First-principles data

[N12] trigonal Au7Ag2 (P-31m, No. 162), neutral silver vacancy (V_Ag), 27-site supercell (remark: doubtful): density of states within about 0.4 eV of the Fermi level = 0.336 states/eV per atom
[hybrid DFT (HSE06)] Y4CS3 (I4/mmm), P substituting for S (site 1 of 2), 1 in 12 (remark: doubtful: it includes the strain energy of another functional's geometry): substitution energy = 0.9 eV
[DFT-PBEsol] orthorhombic Zr3RuO (Cmcm, No. 63): lowest optical phonon at the zone centre (negative if imaginary) = 82.56 cm⁻¹
[r2SCAN+SOC] rhombohedral ordered In0.5Al0.5Te (11-20) (R3m, No. 160), 10.1 Å thick: computed smallest direct gap = 0.507 eV
[r2SCAN+rVV10] 1T-tantalum disulfide, substitutional sodium impurity at the tantalum site (Na_Ta), Na doping level: 11.1%: density of states within about 0.4 eV of the Fermi level = 0.350 states/eV per atom
[optB86b-vdW] monoclinic Pd7Au2 (C2/m, No. 12): density of states within about 0.4 eV of the Fermi level = 1.544 states/eV per atom
[hybrid DFT (HSE06)] tetragonal Rb2MnF5 (P4/mmm, No. 123) (remark: not the ground state): net magnetic moment = 0.5 μB/atom
[DFT (r2SCAN)] rhombohedral MoRuCoAl9 (R3, No. 146): lattice constant a = 4.848 Å, lattice constant c = 25.49 Å
[HISS] hexagonal Ca3MnGa3Ge2 (10-10) (P-62m, No. 189), 6.0 Å thick: computed band gap = 0.0 eV
[optB88-vdW] tetragonal CdHg2S3 (100) (I-4m2, No. 119), 6.2 Å thick: ionization energy = 5.7 eV
[optB88-vdW] La2PtAl6Si4 (R-3m), Sn substituting for Si (site 1 of 2), 1 in 16 (remark: doubtful: it includes the strain energy of another functional's geometry): substitution energy = 0.7 eV
[DFT (r2SCAN)] rutile iridium oxide, substitutional tellurium impurity at the iridium site (Te_Ir), 1 out of 16 (remark: doubtful): substitution energy = 1.0 eV
[DSH] orthorhombic GaBAs2 (Fmm2, No. 42), neutral arsenic on the gallium site (As_Ga) (site 2 of 2), 32-site supercell: computed widest gap near the Fermi level = 0.817 eV, computed gap between filled and empty levels = 0.817 eV
[HISS] Mg4Sc3Ag (P4/mmm): computed band gap = 0.0 eV
[r2SCAN+D3(BJ)] hexagonal VMo2TaS8 (P-6m2, No. 187), neutral sulfur vacancy (Vac_S) (site 4 of 4), 36-site supercell (remark: doubtful: the cells may be in different spin or electronic states, so their differences needn't come from the stated change): density of states within about 0.4 eV of the Fermi level = 0.283 states/eV per atom, spin polarisation near the Fermi level = 15.75 %, net spin moment of the cell = 4.979 μB
[DFT (r2SCAN)] tetragonal BaRhIrSn2 (100) (P4/nmm, No. 129), 9.2 Å thick: surface energy = 0.9 J/m2
[hybrid DFT (HSE06)] orthorhombic SrFe2NAs (100) (Cmcm, No. 63), 3.9 Å thick: density of states within about 0.2 eV of the Fermi level = 0.422 states/eV per atom
[optB88-vdW] tetragonal CuHf2Bi3 (P-4m2, No. 115), neutral bismuth self-interstitial (Bi_i), 24-site supercell: density of states within about 0.4 eV of the Fermi level = 0.453 states/eV per atom
[DFT-PBEsol] tetragonal TiVRh2 (P4/mmm, No. 123): density of states within about 0.4 eV of the Fermi level = 1.246 states/eV per atom, energy of mixing from TiRh and VRh in the P4/mmm structure = 43.60 meV/atom
[MS-B86bl] trigonal ordered ZrSe0.5Te1.5 (P-3m1, No. 164): computed band gap = 0.0 eV
[r2SCAN+D3(BJ)] tetragonal BaLa2ZnS5 (I4/mcm, No. 140), substitutional calcium impurity at the lanthanum site (Ca_La), 1 out of 8: substitution energy = 2.4 eV
[DFT (r2SCAN)] BeHg3S4 (I-42m), (100) surface, 11.2 Å film: electron affinity = 5.5 eV
[PBEsol+DMFT] FeCo4Ni2Pd (Pm): largest lasting moment of a d shell in the paramagnet = 2.341 μB, largest instantaneous moment of a d shell = 2.656 μB
[r2SCAN+D3(BJ)] chalcopyrite zinc tin arsenide, substitutional rhodium impurity at the zinc site (Rh_Zn), 1 out of 8 (remark: doubtful): substitution energy = 1.2 eV
[SG4] triclinic La6GeAs3S2 (P-1, No. 2), substitutional aluminum impurity at the arsenic site (Al_As) (site 2 of 2), 1 out of 9: density of states within about 0.4 eV of the Fermi level = 0.394 states/eV per atom
[MACE-MPA-0 (machine-learned potential)] monoclinic Ti8Co3Ni (C2/m, No. 12): shear modulus (Hill average) = 48.45 GPa, Young's modulus (Hill average) = 131.3 GPa, highest zone-centre vibration of the computed cell = 307.1 cm⁻¹, energy of mixing from Ti2Co and Ti2Ni in the I4/mmm structure = 5.224 meV/atom, Poisson's ratio (Hill average) = 0.355, longitudinal speed of sound in a polycrystal = 6.042 km/s
[MACE-MPA-0 (machine-learned potential)] hexagonal Sc3RhAl3Si2 (P-62m, No. 189), substitutional cadmium impurity at the aluminum site (Cd_Al), 1 out of 9: substitution energy = 1.0 eV
[MACE-MPA-0 (machine-learned potential)] cubic Sr2ZrTaO6 (Fm-3m, No. 225): volume = 14 Å³/atom
[DFT (r2SCAN)] tetragonal V3Al (P4/mmm, No. 123): density of states within about 0.4 eV of the Fermi level = 0.800 states/eV per atom
[DFT (r2SCAN)] hexagonal Ba5Ga2Al3Sn (P-6m2, No. 187): lattice constant a = 5.994 Å, lattice constant c = 11.18 Å
[HSEsol] orthorhombic ordered Mg0.5Hg0.5S (010) (Pmc21, No. 26), 14.0 Å thick: ionization energy = 6.9 eV
[DFT-PBEsol] tetragonal Li2EuGeS4 (100) (I-42m, No. 121), 6.5 Å thick: ionization energy = 4.4 eV